Simulation summary

The etch step (*N)2(*NH)SiF + HF(g) + NH3(g) → (*N)(*NH)SiF2 + *NH + NH3(g) (HF breaking the Si-N back bond (to *N), with NH3 as the proton's relay) on β-Si₃N₄(0001) surface with 6.0 F atoms and 6.0 NH groups per nm² (1.50 nm² surface cell) was studied in HSE06-D3(BJ)//r2SCAN+rVV10 with a ωB97M-V cluster correction (remark: not checked against measurements), where its ΔE_ads of the co-adsorbed reactant pair (negative if favorable) equals -1.05 eV.